Relaxed structures from a DFT study of interstitial Si near the interface of Si4O5N2 on Si(001)

They can include metastable forms and reference structures, such as a clean host or a free molecule. Learned potentials proposed many of the starting structures, and made any amorphous part.

A periodic cell (H6N22O54Si155, charge -1, net moment 1 μB), relaxed in r2SCAN:
237
Lattice="11.5491 0 0 0 11.5491 0 -0.5436 -0.5228 28.8671" pbc="T T T"
O 10.894 7.346 0.148
O 0.39 11.34 0.32
O 3.296 11.308 0.33
Si 9.289 3.839 0.549
O 5.143 6.031 0.581
Si 4.571 7.545 0.632
Si 4.941 11.257 0.623
Si 10.299 11.348 0.576
Si 2.212 3.599 0.743
Si 5.19 3.299 0.835
Si 9.457 7.459 1.005
Si 2.282 7.589 1.032
Si 1.845 11.351 1.135
Si 9.582 1.777 1.793
O 5.614 8.093 1.758
Si 5.49 5.252 2.027
Si 9.574 9.55 2.034
Si 5.502 1.46 2.118
Si 1.822 5.548 2.08
Si 9.4 5.511 2.208
Si 1.862 1.821 2.254
Si 5.565 9.664 2.266
Si 1.834 9.422 2.393
Si 7.61 1.71 3.24
Si 11.37 1.84 3.409
Si 11.415 5.549 3.437
Si 7.418 5.599 3.401
Si 7.627 9.64 3.409
Si 3.694 5.565 3.523
Si 3.731 1.705 3.632
Si 11.373 9.426 3.552
Si 3.727 9.548 3.727
Si 7.534 3.635 4.707
Si 7.533 7.592 4.702
Si 7.622 -0.066 4.81
Si 11.393 7.472 4.834
Si 11.402 11.433 4.791
Si 3.744 3.67 4.905
Si 11.406 3.682 4.851
Si 3.748 7.507 4.881
Si 3.694 11.427 5.045
Si 9.446 3.679 6.147
Si 9.44 7.513 6.138
Si 5.695 3.648 6.191
Si 1.786 3.658 6.213
Si 1.785 7.508 6.185
Si 5.691 7.538 6.183
Si 1.722 11.413 6.247
Si 5.711 11.416 6.211
Si 9.515 11.427 6.188
Si 5.709 5.593 7.525
Si 9.459 5.6 7.526
Si 1.778 9.45 7.526
Si 5.692 9.47 7.531
Si 9.493 9.461 7.5
Si 1.782 1.764 7.597
Si 5.688 1.755 7.578
Si 9.502 1.777 7.56
Si 1.796 5.595 7.556
Si 3.738 9.473 8.846
Si 3.746 1.741 8.896
Si 7.593 1.739 8.937
Si -0.128 1.756 8.936
Si -0.145 5.599 8.894
Si 3.76 5.589 8.869
Si 7.581 5.597 8.935
Si -0.13 9.459 8.875
Si 7.597 9.467 8.904
Si 3.748 -0.181 10.245
Si 3.756 3.66 10.242
Si 3.78 7.544 10.188
Si -0.112 7.554 10.228
Si 7.591 -0.181 10.308
Si -0.116 3.671 10.271
Si 7.582 3.656 10.274
Si 7.595 7.548 10.257
Si -0.108 11.359 10.279
Si 1.862 7.528 11.529
Si 1.85 -0.19 11.624
Si 5.634 -0.187 11.649
Si 1.838 3.637 11.601
Si 9.506 3.616 11.606
Si 5.659 3.663 11.629
Si 5.663 7.593 11.606
Si 9.529 7.58 11.589
Si 9.533 -0.205 11.655
Si 9.585 5.597 12.812
Si 1.9 5.604 12.867
Si 5.7 5.642 12.901
Si 1.909 9.403 12.946
Si 1.813 1.724 13.013
Si 5.629 1.74 13.007
Si 9.511 1.712 13.018
Si 9.449 9.447 13.048
Si 5.682 9.472 13.063
Si -0.044 5.49 14.14
Si 7.699 5.699 14.133
Si -0.042 9.337 14.207
Si 7.555 1.702 14.346
Si 3.791 5.646 14.275
Si -0.112 1.657 14.391
Si 3.724 1.774 14.418
Si 3.755 9.412 14.459
Si 7.542 9.704 14.5
Si 7.683 3.759 15.417
Si 0.004 7.385 15.478
Si 7.626 7.605 15.529
Si 0.049 3.676 15.648
Si -0.15 11.146 15.633
Si 3.788 3.78 15.712
Si 3.62 -0.167 15.772
Si 3.825 7.446 15.837
Si 7.455 0.204 16.216
Si 5.844 4.377 16.71
Si 9.599 7.243 16.736
Si 9.587 3.997 16.771
Si 5.893 6.75 16.866
Si 1.786 6.879 16.92
Si 1.643 0.152 17.016
H 1.61 1.648 16.956
Si 1.905 4.374 17.037
Si 9.56 -0.293 17.084
Si 5.345 -0.172 17.34
N 9.458 5.601 17.338
O 7.582 1.664 17.366
O 10.216 1.106 17.614
O 6.141 3.79 18.244
O 1.396 7.797 18.24
O 5.106 10.002 18.26
N 9.801 7.762 18.421
O 9.389 10.341 18.434
N 5.261 1.211 18.476
Si 6.623 2.263 18.498
Si 9.752 2.435 18.483
O 2.059 3.705 18.547
O 6.287 6.914 18.457
Si 9.723 6.124 18.916
Si 1.72 -0.044 19.389
Si 9.288 9.046 19.394
O 11.102 5.469 19.466
Si 1.676 8.378 19.72
Si 4.274 9.886 19.67
N 3.383 -0.187 19.81
Si 7.105 7.066 19.84
O 3.286 8.611 19.757
Si 4.369 1.221 19.918
N 1.07 1.542 20.041
O 7.243 2.191 20
Si 1.956 3.083 20.046
N 7.701 8.69 19.96
N 1.01 9.992 20.009
N 8.488 5.976 20.081
Si 10.914 1.688 20.333
O 10.519 0.154 20.711
N 3.475 2.557 20.663
O 1.211 7.146 20.735
O 7.489 -0.327 20.833
Si 0.384 5.71 20.836
O 10.166 9.192 20.803
H 6.116 6.814 20.891
O 5.332 9.681 20.872
O 1.319 4.342 20.961
Si 6.939 9.727 21.071
Si -0.26 10.334 21.115
Si 6.964 1.159 21.229
N 5.288 1.096 21.437
O 10.46 2.545 21.65
Si 8.953 5.656 21.7
N 10.679 5.844 22.041
H 2.822 0.624 22.207
Si 3.843 1.669 22.173
O 8.488 4.187 22.208
O 7.917 1.674 22.427
O 8.053 6.708 22.545
Si 9.127 2.745 22.551
O 7.273 9.261 22.602
O 0.398 10.534 22.609
Si 7.177 7.815 23.312
O 5.589 7.422 23.36
O 3.917 2.128 23.738
Si 10.899 6.174 23.716
H 1.162 4.703 23.758
O 9.626 2.629 24.067
O 10.749 7.765 24.053
Si 0.864 11.002 24.117
N 0.807 5.476 24.307
O 3.176 8.135 24.297
O 2.354 0.068 24.411
H 7.023 4.407 24.35
O -0.16 0.642 24.523
O 9.594 5.562 24.476
Si 4.646 7.537 24.67
N 7.774 7.766 24.921
Si 3.494 1.096 24.965
N 0.801 9.557 25.054
Si 10.368 1.719 25.154
N 7.057 4.981 25.181
Si 8.332 6.113 25.328
Si 10.848 8.791 25.311
O 4.812 0.271 25.438
O 4.544 6.062 25.382
O 9.721 9.941 25.436
Si 2.13 8.574 25.481
N 5.311 8.651 25.801
O 9.25 0.929 26.01
Si 1.311 5.599 25.957
Si 6.99 8.849 26.029
N 7.221 10.575 26.032
O -0.397 2.769 26.079
O 2.973 1.994 26.205
Si 5.682 5.181 26.175
O 1.745 7.144 26.158
O 2.44 4.529 26.429
Si 8.852 10.96 26.37
Si 5.868 -0.064 26.645
O 2.892 9.442 26.604
O 10.845 7.957 26.695
N 5.054 3.709 26.805
N 8.83 6.2 26.949
N -0.021 5.31 27.017
Si 3.362 3.341 27.053
Si 4.376 9.131 27.147
O 6.425 1.319 27.281
Si -0.381 3.675 27.405
O 6.254 6.061 27.426
Si 10.423 6.561 27.414
O 7.377 8.403 27.551
Si 6.041 2.773 27.924
N 5.052 10.546 27.87
O 9.136 10.746 27.949
Si 7.585 6.828 27.958
O 4.273 7.901 28.175
O 0.679 2.922 28.341
O 9.829 3.639 28.267
O 7.402 3.441 28.485
H 1.215 7.282 28.539
N 3.174 3.028 28.766

A periodic cell (H6N22O54Si155, charge -2), relaxed in r2SCAN:
237
Lattice="11.5491 0 0 0 11.5491 0 -0.5436 -0.5228 28.8671" pbc="T T T"
O 10.874 7.336 0.154
O 0.384 11.344 0.291
O 3.278 11.318 0.308
Si 9.275 3.831 0.523
O 5.123 6.039 0.571
Si 4.553 7.554 0.623
Si 4.922 11.272 0.627
Si 10.297 11.346 0.598
Si 5.17 3.302 0.841
Si 2.208 3.613 0.777
Si 9.438 7.467 1.018
Si 2.27 7.599 1.039
Si 1.831 11.362 1.125
O 5.614 8.113 1.723
Si 9.57 1.783 1.783
Si 5.48 5.26 2.021
Si 9.567 9.557 2.045
Si 5.491 1.466 2.117
Si 1.817 5.563 2.095
Si 9.399 5.502 2.19
Si 1.85 1.826 2.258
Si 5.562 9.677 2.256
Si 1.824 9.438 2.392
Si 7.6 1.727 3.222
Si 11.356 1.847 3.401
Si 7.412 5.607 3.383
Si 11.402 5.563 3.434
Si 7.619 9.647 3.407
Si 3.692 5.582 3.526
Si 3.72 1.719 3.629
Si 11.367 9.434 3.559
Si 3.724 9.56 3.716
Si 7.516 3.65 4.701
Si 7.534 7.599 4.699
Si 7.62 -0.05 4.799
Si 11.391 3.693 4.846
Si 11.383 7.483 4.846
Si 11.391 11.444 4.791
Si 3.73 3.685 4.903
Si 3.739 7.526 4.884
Si 3.69 11.437 5.04
Si 9.43 3.693 6.142
Si 9.432 7.526 6.146
Si 9.504 -0.113 6.188
Si 1.77 3.674 6.209
Si 5.681 3.672 6.189
Si 1.778 7.526 6.192
Si 5.689 7.557 6.177
Si 1.713 11.421 6.238
Si 5.709 11.433 6.199
Si 9.492 1.792 7.55
Si 5.696 5.616 7.515
Si 9.459 5.613 7.521
Si 1.77 9.469 7.529
Si 5.689 9.494 7.518
Si 9.484 9.476 7.496
Si 1.771 1.773 7.582
Si 5.681 1.772 7.564
Si 1.788 5.608 7.553
Si 3.735 9.507 8.838
Si 3.736 1.746 8.875
Si -0.14 1.769 8.925
Si 7.583 1.756 8.926
Si -0.15 5.612 8.895
Si 3.754 5.612 8.868
Si 7.573 5.617 8.924
Si -0.143 9.479 8.878
Si 7.588 9.491 8.9
Si 3.754 3.662 10.212
Si -0.115 7.573 10.232
Si 3.766 7.583 10.172
Si 7.582 7.569 10.248
Si -0.116 -0.165 10.284
Si 3.747 -0.155 10.256
Si 7.58 -0.16 10.309
Si -0.114 3.683 10.267
Si 7.572 3.676 10.261
Si 1.865 7.575 11.524
Si 1.842 -0.16 11.628
Si 9.498 3.633 11.59
Si 1.849 3.655 11.573
Si 5.644 3.656 11.603
Si 5.644 7.618 11.581
Si 9.514 7.589 11.576
Si 9.519 -0.168 11.656
Si 5.636 -0.149 11.666
Si 1.925 5.633 12.819
Si 5.615 5.649 12.83
Si 9.562 5.608 12.805
Si 9.5 1.746 13.027
Si 1.829 1.764 13
Si 5.65 1.768 13.045
Si 1.919 9.444 12.958
Si 9.496 9.466 13.021
Si 5.642 9.49 13.053
Si 7.589 5.655 14.029
Si -0.01 5.546 14.071
Si -0.027 9.377 14.229
Si 3.768 5.67 14.296
Si -0.103 1.731 14.362
Si 7.58 1.709 14.427
Si 3.728 1.807 14.424
Si 7.559 9.546 14.433
Si 3.754 9.446 14.505
Si 7.601 3.812 15.446
Si 0.02 7.402 15.462
Si 7.59 7.473 15.506
Si 0.024 3.761 15.602
Si -0.094 11.237 15.591
Si 3.741 3.797 15.735
Si 3.689 -0.106 15.806
Si 3.804 7.468 15.874
Si 7.527 -0.148 15.979
Si 9.557 4.514 16.504
Si 9.588 6.951 16.57
Si 5.771 4.389 16.776
Si 5.861 6.74 16.905
Si 1.76 6.872 16.946
Si 1.682 0.191 17.015
H 1.636 1.686 17.016
Si 9.656 -0.28 17.052
Si 1.849 4.391 17.055
Si 5.476 -0.102 17.334
O 10.21 1.198 17.628
O 7.984 2.017 18.06
N 9.56 4.111 18.228
O 5.211 10.049 18.214
O 9.631 10.053 18.202
N 9.596 7.277 18.3
O 1.348 7.751 18.296
O 6.039 3.872 18.352
Si 9.521 2.394 18.549
O 6.312 6.874 18.489
N 5.43 1.228 18.556
O 1.957 3.698 18.568
Si 6.623 2.442 18.792
Si 9.691 5.67 19.005
Si 9.385 8.775 19.204
Si 1.717 -0.066 19.373
O -0.331 5.573 19.53
Si 4.339 9.878 19.593
N 3.411 -0.204 19.725
Si 1.75 8.34 19.742
O 3.36 8.592 19.658
Si 7.168 7.042 19.849
Si 4.383 1.188 19.921
N 7.797 8.677 19.868
N 0.95 1.521 20.036
N 1.101 9.958 20.03
Si 1.882 3.053 20.059
N 8.467 5.877 20.186
Si 10.779 1.536 20.372
O 7.068 2.414 20.355
O 10.457 -0.041 20.63
N 3.42 2.491 20.631
O 10.324 8.944 20.586
O 7.472 -0.259 20.822
O 1.34 7.136 20.827
O 5.414 9.657 20.78
Si 0.443 5.731 20.918
H 6.177 6.904 20.919
O 1.319 4.308 21.03
Si 7.027 9.731 20.981
Si -0.248 10.185 21.054
Si 6.869 1.157 21.391
N 5.191 0.999 21.5
O 10.353 2.317 21.738
Si 8.951 5.6 21.794
N 10.692 5.82 22.088
H 2.669 0.602 22.17
Si 3.729 1.608 22.162
O 8.514 4.12 22.298
O 7.35 9.231 22.508
O 7.82 1.603 22.625
O 8.037 6.656 22.609
O 0.329 10.443 22.583
Si 9.068 2.655 22.671
O 5.58 7.486 23.345
Si 7.18 7.827 23.301
O 3.815 2.093 23.713
H 1.126 4.671 23.804
Si 10.895 6.162 23.758
O 10.722 7.756 24.064
Si 0.828 10.951 24.086
O 9.614 2.613 24.166
H 7.008 4.421 24.347
N 0.81 5.476 24.33
O 3.158 8.136 24.292
O 2.317 0.028 24.394
O -0.192 0.602 24.478
O 9.584 5.554 24.505
Si 4.637 7.557 24.663
N 7.758 7.786 24.917
Si 3.445 1.069 24.967
N 0.778 9.532 25.049
Si 10.4 1.681 25.205
N 7.038 4.993 25.178
Si 8.311 6.125 25.336
Si 10.826 8.775 25.33
O 4.785 0.269 25.421
O 4.539 6.074 25.357
Si 2.116 8.567 25.486
O 9.704 9.927 25.459
N 5.292 8.67 25.794
Si 1.302 5.595 25.984
Si 6.969 8.863 26.03
N 7.209 10.589 26.028
O 9.299 0.903 26.086
O -0.307 2.72 26.09
O 2.945 1.982 26.201
Si 5.661 5.187 26.173
O 1.744 7.139 26.172
O 2.426 4.52 26.434
Si 8.842 10.942 26.41
Si 5.847 -0.054 26.639
O 2.875 9.455 26.591
O 10.843 7.939 26.704
N 5.032 3.713 26.793
N -0.044 5.295 27.02
N 8.806 6.215 26.953
Si 3.346 3.329 27.06
Si 4.356 9.144 27.147
O 6.407 1.335 27.254
Si -0.386 3.653 27.409
O 6.234 6.075 27.416
Si 10.403 6.547 27.427
O 7.349 8.411 27.547
Si 6.017 2.779 27.925
N 5.032 10.559 27.862
Si 7.562 6.839 27.97
O 9.101 10.698 27.981
O 9.771 3.578 28.173
O 4.245 7.899 28.152
O 0.645 2.943 28.396
O 7.37 3.461 28.48
H 1.194 7.292 28.549
N 3.154 3.025 28.762

A periodic cell (H6N22O54Si155, charge -2), relaxed in r2SCAN:
237
Lattice="11.5491 0 0 0 11.5491 0 -0.5436 -0.5228 28.8671" pbc="T T T"
O 10.898 7.339 0.174
O 0.386 11.346 0.319
O 3.291 11.313 0.331
Si 9.288 3.843 0.559
O 5.124 6.028 0.586
Si 4.559 7.544 0.644
Si 4.935 11.26 0.637
Si 10.295 11.364 0.581
Si 2.227 3.591 0.75
Si 5.194 3.288 0.84
Si 9.455 7.461 1.025
Si 2.27 7.592 1.043
Si 1.839 11.355 1.14
Si 9.565 1.784 1.8
O 5.596 8.089 1.775
Si 5.472 5.247 2.035
Si 9.556 9.56 2.033
Si 5.489 1.458 2.136
Si 1.814 5.544 2.081
Si 9.383 5.511 2.22
Si 1.851 1.823 2.262
Si 5.547 9.663 2.28
Si 1.816 9.427 2.4
Si 7.595 1.718 3.249
Si 11.351 1.846 3.408
Si 7.396 5.605 3.408
Si 11.398 5.551 3.437
Si 7.61 9.643 3.416
Si 3.675 5.566 3.532
Si 3.712 1.709 3.645
Si 11.35 9.432 3.553
Si 3.705 9.551 3.737
Si 7.501 3.643 4.717
Si 7.504 7.596 4.715
Si 7.596 -0.06 4.815
Si 11.361 7.475 4.836
Si 11.366 11.441 4.788
Si 3.71 3.674 4.918
Si 11.371 3.686 4.851
Si 3.714 7.51 4.892
Si 3.662 11.43 5.055
Si 1.741 3.661 6.214
Si 5.661 3.66 6.205
Si 9.412 3.684 6.156
Si 1.746 7.511 6.195
Si 5.654 7.546 6.196
Si 9.41 7.512 6.151
Si 1.676 11.419 6.242
Si 5.68 11.426 6.215
Si 9.483 11.431 6.198
Si 5.662 5.605 7.54
Si 9.424 5.601 7.542
Si 1.715 9.46 7.521
Si 5.642 9.486 7.533
Si 9.451 9.464 7.509
Si 1.725 1.766 7.591
Si 5.644 1.763 7.584
Si 9.458 1.782 7.57
Si 1.745 5.592 7.56
Si 3.67 9.506 8.821
Si 7.546 1.743 8.948
Si 3.684 1.756 8.879
Si 11.373 1.758 8.949
Si 3.704 5.59 8.872
Si 7.538 5.6 8.947
Si 11.363 5.594 8.917
Si 7.547 9.468 8.904
Si 11.368 9.457 8.895
Si 3.679 7.575 10.139
Si 3.667 -0.152 10.233
Si 3.687 3.651 10.249
Si -0.169 -0.188 10.298
Si 7.528 -0.185 10.312
Si -0.161 3.665 10.298
Si 7.531 3.66 10.289
Si -0.159 7.551 10.255
Si 7.55 7.553 10.268
Si 5.554 7.596 11.523
Si 5.548 -0.168 11.628
Si 1.785 -0.148 11.645
Si 5.59 3.637 11.624
Si 9.455 3.608 11.624
Si 1.788 3.665 11.636
Si 9.48 7.538 11.62
Si 1.817 7.555 11.556
Si 9.46 11.336 11.669
Si 5.543 5.66 12.801
Si 1.809 5.644 12.891
Si 9.533 5.564 12.865
Si 5.576 1.72 13.033
Si 9.448 1.7 13.031
Si 1.857 9.449 12.965
Si 5.526 9.458 12.976
Si 1.733 1.759 13.058
Si 9.446 9.428 13.051
Si 7.514 5.622 13.994
Si -0.11 5.409 14.229
Si 3.716 5.643 14.279
Si -0.056 9.402 14.282
Si 7.411 9.437 14.334
Si 7.512 1.612 14.389
Si -0.209 1.692 14.437
Si 3.662 1.786 14.441
Si 3.698 9.411 14.499
Si 7.439 3.737 15.325
Si -0.048 7.379 15.46
Si 7.6 7.391 15.502
Si 3.627 3.788 15.745
Si -0.234 11.243 15.743
Si 3.648 -0.145 15.817
Si 11.197 3.546 15.887
Si 3.781 7.419 15.869
Si 7.479 11.243 15.869
Si 9.211 4.947 16.182
Si 9.572 7.94 16.615
Si 5.714 4.339 16.759
Si 5.862 6.699 16.913
Si 1.707 6.865 16.935
Si 9.448 10.332 16.88
H 1.624 1.656 17.018
Si 1.685 4.348 17.049
Si 1.643 0.158 17.055
Si 5.515 -0.185 17.279
O 8.205 2.125 17.6
Si 9.697 2.913 17.731
N 9.287 4.592 17.941
O 5.288 9.991 18.209
O 6.152 3.765 18.276
N 9.639 7.538 18.342
O 1.383 7.808 18.27
N 5.633 1.174 18.442
Si 6.911 2.358 18.549
O 6.32 6.902 18.492
O 2.006 3.688 18.554
O 9.497 10.255 18.555
Si 9.67 5.899 18.92
O 10.309 2.134 19.025
Si 1.829 -0.048 19.407
Si 9.353 8.877 19.427
O 11.168 5.572 19.49
Si 4.403 9.898 19.585
N 3.542 -0.144 19.659
Si 1.795 8.362 19.726
O 3.405 8.624 19.653
Si 4.554 1.254 19.808
Si 7.132 7.042 19.886
Si 2 3.067 20.048
N 7.763 8.654 20.025
N 1.149 1.5 20.11
O 7.46 2.249 20.076
N 1.174 9.98 20.073
N 8.512 5.991 20.179
Si 10.995 1.542 20.339
N 3.567 2.541 20.574
O 10.589 0.031 20.732
O 1.363 7.132 20.77
O 10.34 9.018 20.768
O 5.409 9.718 20.839
O 7.6 -0.327 20.872
Si 0.457 5.731 20.852
H 6.128 6.815 20.93
O 1.368 4.33 20.979
Si 7.012 9.736 21.089
Si -0.158 10.229 21.121
Si 7.089 1.17 21.242
N 5.407 1.13 21.359
O 10.455 2.468 21.559
Si 9.007 5.665 21.759
H 2.957 0.543 22.11
Si 3.934 1.631 22.081
N 10.746 5.854 22.073
O 8.572 4.183 22.257
O 7.972 1.663 22.503
Si 9.198 2.727 22.542
O 8.091 6.694 22.623
O 7.302 9.267 22.63
O 0.438 10.457 22.637
Si 7.205 7.821 23.342
O 5.614 7.434 23.383
O 3.969 2.083 23.657
Si 10.946 6.178 23.746
H 1.229 4.735 23.778
O 9.779 2.637 24.028
O 10.783 7.77 24.079
Si 0.911 10.967 24.125
N 0.85 5.484 24.343
O 3.194 8.123 24.326
O 2.406 0.045 24.366
H 7.055 4.416 24.356
O -0.098 0.616 24.539
O 9.641 5.569 24.514
Si 4.67 7.535 24.692
Si 3.536 1.09 24.914
N 7.797 7.772 24.952
Si 10.43 1.705 25.148
N 0.832 9.55 25.095
N 7.087 4.982 25.192
Si 8.362 6.118 25.344
Si 10.874 8.79 25.341
O 4.843 0.273 25.432
O 4.57 6.054 25.391
Si 2.155 8.563 25.517
O 9.746 9.939 25.453
N 5.331 8.649 25.822
O 9.262 0.931 25.952
Si 1.334 5.597 25.994
N 7.237 10.575 26.04
O 3.002 2.011 26.135
O -0.368 2.746 26.106
Si 7.009 8.851 26.054
Si 5.709 5.175 26.185
O 1.775 7.14 26.207
Si 8.868 10.973 26.362
O 2.461 4.528 26.454
O 2.918 9.446 26.624
Si 5.884 -0.064 26.654
O 10.864 7.953 26.722
N 5.075 3.703 26.807
Si 3.384 3.325 27.044
N -0.008 5.303 27.039
N 8.845 6.202 26.969
Si 4.398 9.131 27.169
O 6.446 1.319 27.285
Si -0.371 3.666 27.424
O 6.269 6.059 27.438
Si 10.436 6.556 27.44
O 7.389 8.406 27.576
Si 6.054 2.769 27.934
N 5.064 10.553 27.884
O 9.146 10.792 27.944
Si 7.598 6.827 27.977
O 4.287 7.897 28.189
O 9.834 3.634 28.275
O 0.685 2.911 28.357
O 7.409 3.452 28.482
H 1.207 7.292 28.55
N 3.183 2.997 28.752

A periodic cell (H6N22O54Si155, charge -2), relaxed in r2SCAN:
237
Lattice="11.5491 0 0 0 11.5491 0 -0.5436 -0.5228 28.8671" pbc="T T T"
O 10.904 7.314 0.151
O 0.397 11.349 0.304
O 3.302 11.319 0.324
Si 10.302 11.39 0.526
Si 9.294 3.842 0.574
O 5.154 6.027 0.592
Si 4.945 11.25 0.63
Si 2.208 3.58 0.696
Si 4.572 7.536 0.651
Si 5.205 3.294 0.838
Si 9.465 7.45 1.003
Si 2.277 7.588 1.025
Si 1.847 11.354 1.126
Si 9.57 1.782 1.804
O 5.583 8.083 1.806
Si 5.485 5.246 2.042
Si 1.802 5.536 2.048
Si 9.561 9.569 1.984
Si 5.496 1.457 2.127
Si 1.849 1.826 2.241
Si 9.381 5.517 2.226
Si 5.547 9.665 2.284
Si 1.826 9.426 2.385
Si 7.597 1.718 3.253
Si 11.361 1.852 3.409
Si 7.401 5.61 3.42
Si 11.405 5.556 3.432
Si 7.624 9.652 3.397
Si 3.668 5.563 3.513
Si 11.351 9.447 3.525
Si 3.714 1.718 3.631
Si 3.705 9.561 3.737
Si 7.514 3.646 4.722
Si 7.514 7.61 4.708
Si 7.604 -0.061 4.815
Si 11.368 7.492 4.818
Si 11.38 11.445 4.786
Si 3.72 3.681 4.911
Si 11.389 3.695 4.853
Si 3.721 7.513 4.877
Si 3.667 11.443 5.051
Si 9.422 7.528 6.14
Si 9.495 -0.109 6.193
Si 1.761 3.675 6.221
Si 5.67 3.667 6.205
Si 9.428 3.693 6.156
Si 1.755 7.528 6.179
Si 5.664 7.555 6.185
Si 1.692 11.432 6.25
Si 5.686 11.429 6.218
Si 5.68 5.618 7.539
Si 9.437 5.618 7.534
Si 1.74 9.468 7.525
Si 5.655 9.485 7.541
Si 9.468 9.475 7.508
Si 1.748 1.781 7.605
Si 5.658 1.77 7.59
Si 9.477 1.791 7.569
Si 1.764 5.618 7.557
Si 3.69 9.497 8.849
Si 3.71 1.765 8.908
Si 7.565 1.757 8.949
Si 3.722 5.622 8.877
Si 7.557 5.62 8.946
Si 11.379 5.622 8.908
Si -0.16 9.476 8.889
Si 7.567 9.481 8.912
Si -0.158 1.778 8.952
Si 3.711 3.691 10.249
Si -0.147 7.574 10.249
Si 3.716 7.579 10.201
Si -0.144 -0.171 10.293
Si 3.695 -0.16 10.254
Si 7.557 -0.166 10.32
Si -0.144 3.696 10.287
Si 7.556 3.679 10.286
Si 7.571 7.568 10.278
Si 5.585 -0.169 11.644
Si 1.804 3.667 11.628
Si 5.618 3.695 11.625
Si 9.48 3.654 11.624
Si 1.809 7.55 11.574
Si 5.612 7.63 11.591
Si 9.504 7.595 11.627
Si 1.804 -0.161 11.652
Si 9.498 -0.184 11.673
Si 1.817 5.622 12.916
Si 9.583 5.617 12.866
Si 5.637 5.687 12.88
Si 9.492 1.744 13.022
Si 1.763 1.754 13.046
Si 5.574 1.762 12.99
Si 1.846 9.44 12.987
Si 5.645 9.496 13.065
Si 9.433 9.475 13.082
Si 7.632 5.774 14.095
Si 7.511 1.735 14.296
Si -0.086 5.38 14.256
Si 3.742 5.655 14.28
Si -0.083 9.391 14.303
Si -0.158 1.663 14.443
Si 3.687 1.784 14.438
Si 3.719 9.417 14.464
Si 7.505 9.745 14.502
Si 7.497 3.826 15.327
Si -0.036 7.371 15.469
Si 7.572 7.656 15.531
Si 3.686 3.799 15.733
Si 3.612 -0.176 15.785
Si 3.776 7.449 15.845
Si -0.224 11.215 15.757
Si -0.135 3.475 15.96
Si 7.441 0.251 16.189
Si 9.31 4.105 16.72
Si 5.736 4.409 16.73
Si 9.562 7.328 16.731
Si 5.851 6.78 16.88
Si 1.735 6.865 16.928
H 1.76 1.657 17.007
Si 1.657 0.165 17.054
O 7.394 1.764 17.132
Si 1.807 4.347 17.095
Si 9.522 -0.105 17.25
Si 5.359 -0.175 17.338
N 9.352 5.694 17.299
Si 10.36 1.976 17.967
O 9.238 3.237 18.126
O 6.107 3.812 18.248
O 1.404 7.811 18.246
O 5.139 9.996 18.265
Si 6.639 2.286 18.428
N 9.824 7.796 18.423
N 5.276 1.216 18.471
O 6.278 6.954 18.466
O 9.433 10.398 18.538
O 2.081 3.688 18.6
Si 9.722 6.136 18.881
Si 1.776 -0.066 19.428
O 11.115 5.494 19.427
Si 9.332 9.06 19.429
Si 1.713 8.361 19.727
Si 4.314 9.874 19.675
N 3.436 -0.2 19.834
Si 7.124 7.079 19.835
O 3.325 8.597 19.759
Si 4.402 1.227 19.911
O 7.379 2.106 19.868
N 7.739 8.69 19.984
N 1.058 9.971 20.049
N 1.125 1.48 20.115
Si 1.962 3.045 20.089
N 8.504 5.993 20.068
Si 10.928 1.52 20.152
N 3.495 2.543 20.695
O 1.254 7.115 20.732
O 7.543 -0.347 20.846
Si 0.394 5.694 20.806
O 10.224 9.14 20.843
O 10.578 0.11 20.9
H 6.144 6.82 20.895
O 5.366 9.673 20.887
O 1.308 4.319 20.98
Si 7.037 1.161 21.149
Si 6.972 9.721 21.087
O 10.303 2.636 21.181
Si -0.197 10.273 21.181
N 5.367 1.138 21.399
Si 8.974 5.669 21.675
N 10.7 5.844 22.025
H 2.961 0.547 22.229
Si 3.92 1.648 22.175
O 8.509 4.213 22.212
Si 9.192 2.756 22.347
O 7.961 1.705 22.358
O 8.087 6.711 22.549
O 7.293 9.262 22.626
O 0.484 10.432 22.671
Si 7.207 7.808 23.315
O 5.619 7.409 23.373
O 3.97 2.106 23.747
H 1.277 4.786 23.699
Si 10.924 6.157 23.7
O 9.934 2.562 23.762
O 10.777 7.748 24.054
Si 0.944 10.943 24.156
H 7.045 4.407 24.322
N 0.828 5.46 24.305
O 3.203 8.104 24.327
O 2.439 0 24.424
O 9.63 5.543 24.481
O -0.042 0.599 24.594
Si 4.679 7.515 24.683
N 7.805 7.745 24.927
Si 3.547 1.066 24.964
Si 10.413 1.7 25.02
N 0.842 9.516 25.111
N 7.087 4.955 25.171
Si 8.361 6.09 25.322
Si 10.877 8.764 25.318
O 4.865 0.256 25.449
O 4.573 6.033 25.381
O 9.756 9.923 25.423
Si 2.164 8.53 25.523
O 9.183 0.93 25.739
N 5.346 8.622 25.819
O 11.025 2.77 26.05
Si 1.329 5.565 25.953
Si 7.027 8.828 26.035
N 7.244 10.55 26.032
O 3.006 1.96 26.201
Si 5.712 5.152 26.168
O 1.782 7.1 26.195
Si 8.873 10.991 26.282
O 2.462 4.492 26.407
O 2.93 9.4 26.64
Si 5.905 -0.085 26.662
O 10.854 7.927 26.7
N 5.081 3.683 26.802
N 8.848 6.162 26.949
Si 3.387 3.313 27.043
N -0.006 5.278 27.008
Si 4.42 9.106 27.167
O 6.46 1.297 27.305
Si -0.387 3.644 27.386
O 6.276 6.038 27.42
Si 10.44 6.527 27.415
O 7.421 8.383 27.556
Si 6.069 2.758 27.929
N 5.083 10.529 27.886
O 9.196 10.915 27.871
Si 7.608 6.8 27.954
O 0.727 2.872 28.248
O 4.329 7.883 28.203
O 9.893 3.641 28.35
O 7.44 3.434 28.459
H 1.216 7.297 28.533
N 3.193 3.018 28.759
